## monoclinic HfO2, pair made of substitutional W on the Hf site and substitutional Ca on the Hf site, charge -2, spin 1, about C1 symmetry, nucleus: Hf with 7 O at 1.97 to 2.30 Å, 3.39 Å from the atom with the most spin
PBEsol on HSE06 geometries results
site spin magnetisation (Voronoi-cell integration): 0.025 electrons